| Compound | Case | Theory | Remark | Binding energy of the reactant to the surface (negative if bound) [eV] | Reaction energy after byproduct desorption, relative to the separated reactants [eV] | ΔE from infinitely separated reactants to infinitely separated products for the best of the sites tested [eV] | Reaction energy from isolated reactants to adsorbed products (before desorption) [eV] | Desorption energy of the gaseous byproduct [eV] |
|---|---|---|---|---|---|---|---|---|
| α-cristobalite SiO2(101) with 4.9 single silanols per nm² | reaction O-Si(SiCl3)(OH)2* + H2O → O-Si(OH)3* + SiHCl3 (co-reactant's ligand exchange; following O-H* + Si2Cl6 → O-Si(SiCl3)Cl2* + HCl and then O-Si(SiCl3)Cl2* + H2O → O-Si(SiCl3)Cl(OH)* + HCl and then O-Si(SiCl3)Cl(OH)* + H2O → O-Si(SiCl3)(OH)2* + HCl; the grafted Si is bonded to one O of the surface; SiCl3 = trichlorosilyl), 1.63 nm² cell | rev-vdW-DF2//r²SCAN+rVV10 | not checked against measurements | -0.75 | -0.85 | -1.05 | -1.36 | 0.52 |